Simulation summary

Q: What does HSE06 on r2SCAN geometries give for an O atom (bonded to 2 Ga and 2 Zn; 2.64 Å from the defect) at an O vacancy (charge 0; the missing O was bonded to 1 In, 1 Ga and 2 Zn; nearest metals In at 1.6 Å, Zn at 1.8 Å, Ga at 2.3 Å, Zn at 2.8 Å and Ga at 3.4 Å) in amorphous InGaZnO4 quenched at 270 K/ps (remark: such values missed their lab check; a learned potential made the glass)?
A: The ¹⁷O quadrupole coupling C_Q (eQV_zz/h) is 2.37 MHz.